{"compound": "first intermediate in the aqueous cleavage of the Si-Si bond of SiF3-Si(SiH3)(GeH3)2 (a cluster model of SiGe) by HF", "system": "3 further explicit waters, etchant at 1 mol/L, associative path; at this point: adduct", "method": "B3LYP-D4/C-PCM", "Si-Si distance (bond to the leaving group) [Å]": 2.342}
{"compound": "gas-phase dissociation Ti(OMe)4(OMe2)⁺ → Ti(OMe)3(OMe2) + OCH3⁺ (rearranged)", "method": "ωB97M-V//ωB97X-D3(BJ)", "remark": "not checked against measurements", "dissociation energy at 0 K [eV]": 2.79}
{"compound": "vacant Si site near the interface of SiO₂ on 4H-SiC(1-100)", "system": "1.0 Å into the 4H-SiC from interface 1, at a site bonded to 3 C + 1 O", "method": "r2SCAN", "remark": "one site in one model; one charge is only metastable; includes a wider rearrangement of the stack; its rebonding leaves an atom further out short of a bond; not converged with the cell's size; the same calculation in HSE06 missed its lab check", "transition level above valence band of 4H-SiC (-2/-3) [eV]": 3.20, "transition level above valence band of 4H-SiC (-3/-4) [eV]": 3.07}
{"compound": "Al1 C1 Ta2", "space_group": "#194", "system": "B at a vacancy trap on the Ta sublattice, B next to 2 Al and 4 Ta, one Al atom moved from its own site to a site of Ta", "method": "r2SCAN", "remark": "not checked against measurements; the lowest interstitial has a host atom off its site, which may take a high barrier to reach; in the undisturbed crystal it would dissolve less, bind to vacancies more strongly and perhaps move faster; a site further from the vacancy may bind it more", "binding energy of interstitial B to the vacancy (positive if they attract, without zero-point energy) [eV]": 0.02, "binding energy of interstitial B to the vacancy (positive if they attract, with zero-point energy) [eV]": 0.10}
{"compound": "amorphous HfO2 with 6.7 OH per nm²", "system": "band of the O-H stretch of weakly hydrogen-bonded OH bonded to two Hf (the higher in wavenumber of 2 such; 2 modes per cell) at the reacting site after the step O-H* + HfCl4 → O-HfCl3* + HCl, 1.2 nm² cell", "method": "rev-vdW-DF2", "remark": "not checked against measurements; one small patch, and a learned potential made the glass; the product may have lower forms", "infrared intensity (per cell, field normal to the surface) [km/mol]": 50}
{"compound": "wurtzite AlN", "space_group": "P63mc", "system": "Si on Al's site next to Ti on Al's site, charge -1, spin 3/2, about C1 symmetry, nucleus: Si with 4 N at 1.68 to 1.79 Å, part of the defect, 3.21 Å from the atom with the most spin", "method": "PBEsol on HSE06 geometries", "net spin on the atom (in its Voronoi cell) [electrons]": 0.040}
{"compound": "the gas-phase insertion SiH2I2 + SiHCl → SiH2ISiHClI", "method": "ωB97X-D3(BJ)", "reaction entropy at 298 K and 1 bar [J/(mol K)]": -159.9, "zero-point contribution to the reaction enthalpy [kJ/mol]": 9.5}
{"compound": "zinc-blende InP", "space_group": "F-43m", "system": "C on P's site next to P on In's site, charge -1, atom: C with 1 P at 1.73 Å and 3 In at 2.32 Å, part of the defect", "method": "r2SCAN", "Bader charge of C (ground state) [e]": -1.57}
{"compound": "a-HfO₂/a-In₂O₃ stack", "system": "O atom (bonded to 4 In at 2.09 to 2.30 Å; 3.8 Å from the defect's centre; 4.8 Å into the amorphous In2O3 from the interface) at an O vacancy (charge +2; 2.6 Å into the amorphous In2O3 from the interface) in a stack", "method": "PBEsol ΔSCF on HSE06 geometries", "remark": "atoms' shifts narrowly missed their lab check; one small model of the interface; includes a wider rearrangement of the stack", "core-level O 1s binding-energy shift (relative to the same atom without the defect) [eV]": 0.88, "initial-state part of the O 1s shift (relative to the same atom without the defect) [eV]": 0.97, "final-state (screening) part of the O 1s shift (relative to the same atom without the defect) [eV]": -0.09}
{"compound": "amorphous Si₃N₄ functionalized with NH₂ (4.3/nm²) and NH (4.3/nm²)", "system": "etch step (*N)2(*NH)Si(NH2) + HF(g) + H2O(g) → (*N)2SiF(NH2)···*NH2 + H2O(g) (HF adding across the Si-N back bond (to *NH), with H2O as the proton's relay), at the Si that starts bonded to N at 1.71, N at 1.71, N at 1.81 and N at 1.85 Å, 1.16 nm² cell", "method": "r2SCAN+rVV10", "remark": "one patch of a glass that a learned potential made; one site of one small amorphous model; the surface is metastable, as it has a lower form", "highest occupied level of the slab (before the step, relative to vacuum) [eV]": -4.52, "lowest unoccupied level of the slab (before the step, relative to vacuum) [eV]": -0.78}
{"compound": "rutile TiO₂ codoped with 1 Lu_Ti and 1 F_O per 16 f.u.", "system": "lowest arrangement found, stress-free, space group Cm, the ideal rutile cell's axes a ≤ b, single domain at 0 K and fixed strain", "method": "PBEsol", "remark": "the same calculation in r2SCAN+rVV10 missed its lab check; the rutile cell can't hold a distortion that may lower it; a very soft mode makes the permittivity uncertain along one axis; functionals disagree over twofold along one direction; the cell is polar, so this may be a frozen ferroelectric's response; undoped rutile TiO2 comes out much too soft", "lowest principal static permittivity": 112, "middle principal static permittivity": 710, "highest principal static permittivity": 2690}
{"compound": "amorphous In-Ga-Zn-O (In:Ga:Zn = 2:1:2)", "system": "nearest metal to an H on metal at interstitial H (charge -1)", "method": "LAK ΔSCF on r2SCAN geometries", "remark": "not checked against measurements; a learned potential made the glass; some sites aren't minima in HSE06; some sites include a lasting rearrangement of the glass; most sites probably have a lower form", "scatter (1σ) of the core-level In 3d binding-energy shift (over 7 sites where that is In) [eV]": 0.21}